DFT results

* hydroxylated α-cristobalite SiO2(101) with 4.9 OH/nm² as single silanols, ordered monolayer of the silanetriol C12H25F3O3Si (O-H* + R-Si(OH)3 → O-Si(OH)2R* + H2O, R = 12,12,12-trifluorododecyl), 4.9 molecules per nm², 2 per cell: rev-vdW-DF2 (remark: the silanes aren't cross-linked) number of gauche bonds in the tails 0 per cell, mean number of bonds to the surface 1 per molecule, mean bond length from the molecule's Si to the surface's O 1.66 Å
* orthorhombic TiSi2 (space group Fddd), Si randomly substituted for Ti, 2.9 per 100 lattice sites, or 9% of the Ti sites: PBEsol shortest distance from Ti to the nearest Ti 3.11 Å, shortest distance from Ti to the nearest Si 2.47 Å, shortest distance from Si to the nearest Si 2.36 Å